Calculations on the recoil ejection of Al from the surface of uncovered AlN(10-10) substrate (individual trajectory of aluminum recoiling perpendicularly outward from 0.21 Å below the slab's highest atom, initial kinetic energy 13.92 eV, 3 Al–N bonds to the surface, 0 K, 0.93 nm² cell) with r2SCAN molecular dynamics yield a normal component of the Al kinetic energy after 54.19 fs of 2.37 eV, a normal component of the Al kinetic energy after 67.59 fs of 1.64 eV and a normal component of the Al kinetic energy after 83.06 fs of 1.18 eV.
With r2SCAN molecular dynamics, we obtain for the recoil ejection of Al from the surface of bare α-Al2O3(0001) (individual trajectory of aluminum recoiling perpendicularly outward from the very top of the slab, initial kinetic energy 16.96 eV, 3 Al–O bonds to the surface, 0 K, 1.37 nm² cell) a normal component of the Al kinetic energy after 51.98 fs of 2.41 eV and a normal component of the Al kinetic energy after 63.35 fs of 1.92 eV.